Calculations on Ti4NiAl (space group I422) with PBEsol yield a formation enthalpy of -0.17 eV per atom.
Calculations on ZrTi₂CuCd₂ (space group I4/mmm, #139) with AM05 (remark: doubtful: it includes the strain energy of another functional's geometry) yield a formation enthalpy of -0.03 eV per atom.
With PBEsol+U, we obtain for BeZnS₂ (space group Pmc2₁, #26) (remark: without LO-TO splitting) an ω_max(Γ) of 582 cm-1.
With HSE12s, we obtain for VZr₂Se₅S (space group Cm, #8) (remark: doubtful: the run may have ended in a false, metastable or unconverged electronic or spin state) a calculated band-gap energy of 0.00 eV.
With SCAN, we obtain for KScS₂ (space group P3̄m1, #164) a formation enthalpy of -2.06 eV per atom.
With MACE-MPA-0 (machine-learned potential), we obtain for BaLaAgO₄ (space group I4mm, #107) a formation enthalpy of -2.09 eV per atom.
With r2SCAN, we obtain for TiGeO4 (space group P-421m) a volume of 9.9 Å³ per atom.
With rev-vdW-DF2, we obtain for NS (space group P2₁/c, #14) (under 1.5 GPa) (remark: doubtful: a label or description may not fit the structure that was computed) a lowest q = 0 optical phonon frequency ν_opt (minus sign if imaginary) of 101.2 cm-1.